trigonal ordered Cs₀.₅K₂.₅P in P3m1, No. 156, lattice fixed to that of RbK₅P₂ | GGA-PBEsol | bulk modulus K 17 GPa
tetragonal ordered Cd₀.₄Zn₀.₆Se in I4̄m2, No. 119, ε_biax = +3.6% in the (001) plane | SCAN+rVV10 | calculated energy band gap 1.1 eV
CdMg2ZnTe4 in Pmm2 | HSE | volume per atom 33 A^3/atom
trigonal TiLiTl₂Cl₆ in P3̄m1, No. 164, lattice fixed to that of K₂LiTiCl₆ | r²SCAN | largest local spin magnetic moment μ_spin 0.851 μB
orthorhombic Bi₂MgO₆ in Cmmm, No. 65 | SOGGA | enthalpy of formation -1.3 eV atom⁻¹
tetragonal SnIn₄Sb₂Se in I4̄2m, No. 121 | vdW-DF-C09 (remark: without LO-TO splitting) | top zone-centre optical mode 189 cm^-1
Sc4SeTe2 in R-3m, +1% biaxial strain in the (11-20) plane | r²SCAN | DOS near EF (about ±0.2 eV) 0.972 states/eV per atom
tetragonal HfHgCuAgS₄ in I4̄, No. 82 | GGA-PBEsol | enthalpy of formation -0.6 eV atom⁻¹
tetragonal MnC₄N₆ in P4₂/mnm, No. 136 | HSE (remark: not the ground state) | calculated energy band gap 4.2 eV
CsKTi2O12I2 in C2, +1.6% biaxial strain in the (001) plane | PET-MAD-S 1.6+D3(BJ) (machine-learned potential) | energy difference ΔE with respect to the unstrained lattice 1.834 meV per atom | average in-plane stress (σxx + σyy)/2 (tensile > 0) 1.127 GPa
In2AlPAs2 in Pm, -1% uniaxial strain along [001] | r²SCAN | volume per atom 25 A^3/atom
monoclinic Cu₇Ni₃ in Cm, No. 8 | EAM (force field) | lowest zone-centre optic mode frequency (negative when imaginary) 97.40 cm^-1
orthorhombic TiCu₂BaS₄ in I222, No. 23, at 1.5 gigapascals | N12 | volume per atom 21 A^3/atom
beta′-AlNi₂Ti, ε_biax = +1.6% in the (001) plane | r²SCAN | DOS near EF (about ±0.2 eV) 0.820 states/eV per atom | mean magnitude of the group velocity on the Fermi surface 3.023 10⁵ m/s | energy difference ΔE with respect to the unstrained lattice 4.214 meV per atom | average in-plane stress (σxx + σyy)/2 (tensile > 0) 3.336 GPa
monoclinic Zn₂RbBr₅ in C2, No. 5 | HSE | calculated energy band gap 4.7 eV
monoclinic Li₂RbTlTeSe in Pm, No. 6 | GGA-PBEsol | lattice constant a 7.664 Å | b-axis lattice constant 4.619 Å | c-axis length 18.52 Å | ρ_calc 5.170 g/cm3 | average nearest-neighbour interatomic distance 2.874 Å | angle between the a and c axes of the conventional cell 90.55 °